According to PET-OMAD-S+D3(BJ) (machine-learned potential), MgZn2S2Se (I-4m2) has an enthalpy of formation of -1.0 eV/atom.
According to LDA (VWN), BaNiSn3 (I4mm) (+2% biaxial strain in the (001) plane) has a DOS within ~0.2 eV of EF of 0.426 states/eV per atom.
At the DFT-LDA level, calcium pernitride (CaN2) (I4/mmm) shows a DOS within ~0.2 eV of EF of 0.416 states/eV per atom and a ⟨vF⟩ of 5.843 10⁵ m/s.
According to GGA-PBEsol, V4FeMo3 (Fmmm) has a DOS within ~0.2 eV of EF of 0.744 states/eV per atom, a polycrystalline shear modulus in the Voigt-Reuss-Hill approximation of 94.39 GPa, a modulus of elasticity (Hill average) of 250.7 GPa, a Voigt-Reuss-Hill Poisson ratio ν_VRH of 0.328, a longitudinal sound velocity vl (polycrystalline) of 6.598 km s⁻¹ and a polycrystalline transverse sound velocity of 3.338 km s⁻¹.
At the PET-MAD-S 1.6 (machine-learned potential) level, MgZnSe2 (R-3m) (-1% biaxial strain in the (0001) plane) shows an energy relative to the unstrained structure of 1.835 meV/atom and a mean in-plane stress σ∥ (positive = tensile) of -1.501 GPa.
According to r2SCAN meta-GGA, CaBiAsO6 (P312) has a hole effective mass mh* harmonically averaged over directions of 3.919 m_0.
At the GGA-PBEsol level, ScSbO4 (Cmmm) shows a hole effective mass mh* harmonically averaged over directions of 1.634 m_0, a polycrystalline shear modulus in the Voigt-Reuss-Hill approximation of 92.64 GPa, a modulus of elasticity (Hill average) of 238.4 GPa, a Voigt-Reuss-Hill Poisson ratio ν_VRH of 0.287 and a longitudinal sound velocity vl (polycrystalline) of 7.602 km s⁻¹.
At the PBEsol+D3(BJ) level, InAlO3 (R3m) (+1% [11-20] uniaxial strain) shows a calculated band gap of 2.1 eV.